First-principles data

(101)-oriented alpha-cristobalite SiO2 with 4.9 Q3 Si-OH surface sites per nm², band of the Si-O stretch of OH bonded to Si (mixed with the motion of the slab's own bonds; bend of CH bonded to two C and Ir; one mode per cell) at the reacting site after the step O-H* + Ir(MeCp)(chd) → O-Ir(chd)* + MeCpH (chd = 1,3-cyclohexadiene), A_cell = 1.6 nm² / rev-vdW-DF2 (remark: the product may have lower forms) / avg. bond length (stretching bonds) 1.630 Å